Computed values

gas-phase dissociative ionization e⁻ + ScCl2(NHMe) → ScCl2⁺ + NHMe + 2 e⁻; CCSD(T)//ωB97X-D3(BJ) (remark: not checked against measurements); thermochemical threshold energy at 0 K: 11.41 eV
the gas-phase ion-pair formation e⁻ + Mn(OAc)2 → Mn(OAc)⁺ + OAc⁻ + e⁻; B2GP-PLYP-D3(BJ)//ωB97X-D3(BJ) (remark: not checked against measurements); thermochemical threshold energy at 0 K: 8.70 eV
amorphous Al2O3 with 7.2 OH groups/nm², C atom (bonded to 3 H and N; one of 6 alike) of intact adsorbed Al(NMe2)3, coverage 0.90 per nm²; HSE06 ΔSCF on r2SCAN+rVV10 geometries (remark: its lab check passed, but had no case like this; one small patch, and a learned potential made the glass; the surface is metastable, as it has a lower form; at best metastable, as a reacted form is lower; a bond of the surface opens); core-level C 1s binding energy (from the vacuum level of the adsorbate-free surface, calibrated to one measured line): 290.73 eV
Si(100)-(2×1), with one H on each dimer atom, band of the Si-H stretch of SiH bonded to three Si (one mode per cell) at the reacting site before the step Si-H* + AlMe3 → Si-AlMe2* + CH4, 1.2 nm² cell; r2SCAN+rVV10 (remark: not checked against measurements; this method's intensities are noisy on Si and Ge, and weak ones by twofold or more); infrared intensity (per cell, field normal to the surface): 17 km/mol
amorphous InGaZnO4, In atom (neighbours O at 2.12, 2.16, 2.17, 2.25, 2.38 and 2.39 Å; nearest metal Zn at 3.20 Å; 4.92 Å from the defect) at an O vacancy (charge +1; the missing O was bonded to 1 Ga and 3 Zn; nearest metals Zn at 1.8 Å, Zn at 1.9 Å, Zn at 2.6 Å, Ga at 3.0 Å and In at 3.4 Å); LAK on r2SCAN geometries (remark: a learned potential made the glass; this form is never the stable one in HSE06); net s spin on the atom (in its PAW sphere): 0.002 electrons; net p spin on the atom (in its PAW sphere): 0.000 electrons; net d spin on the atom (in its PAW sphere): 0.000 electrons
gas-phase reaction AlEt3(NMe3) → AlEt3 + NMe3; r2SCAN-D4//PBE0-D3(BJ) (remark: this method missed its lab check); bond dissociation enthalpy at 298 K: 112.9 kJ/mol
unsupported w-GaN(11-20) film (P6_3mc, 10 cation layers), with 1 HCl taken up on each face per 29 Å² cell; r2SCAN+rVV10 (remark: not checked against measurements; sensitive to the arrangement of H; the k-mesh can miss a band edge); electron affinity (from the bulk band edge, mean of both faces): 4.91 eV
the gas-phase dissociative ionization e⁻ + GeHMeCl → GeHMe⁺ + Cl + 2 e⁻; PBE0-D3(BJ)//ωB97X-D3(BJ) (remark: not checked against measurements); thermochemical threshold energy at 0 K: 11.49 eV